DFT results

| Crystal | Symmetry | System | Functional | Surface energy per unit area [J/m2] |
|---|---|---|---|---|
| Sc₃Ru₂Al(110) slab | No. 123 | d_slab = 6.9 Å | r²SCAN+SOC | 1.90 |
| Mg₂CuAl(110) slab | No. 99 | d_slab = 8.5 Å | MACE-MPA-0 (machine-learned potential) | 0.76 |